Computed values

trigonal Fe2Si [P-3m1, no. 164]; r2SCAN; net spin moment: 0.0 μB per atom
triclinic Sc2V3Sb4 [P-1, no. 2]; r²SCAN+rVV10; net spin moment: 0.0 μB per atom
orthorhombic Sr2Mg3S5 [Pmn21, no. 31]; r2SCAN; net spin moment: 0.0 μB per atom
orthorhombic BaZnSbTe4 [Pnnm, no. 58]; r2SCAN; net spin moment: 0.0 μB per atom
monoclinic SrLaMnSbO6 [Pc, no. 7]; r²SCAN+U; net spin moment: 0.0 μB per atom
orthorhombic SrY2Te4 [Cmcm, no. 63]; r²SCAN+rVV10; net spin moment: 0.0 μB per atom
monoclinic Cr4Si3 [P2, no. 3]; r2SCAN; net spin moment: 0.1 μB per atom
triclinic SrY2BiSe6 [P-1, no. 2]; r2SCAN; net spin moment: 0.0 μB per atom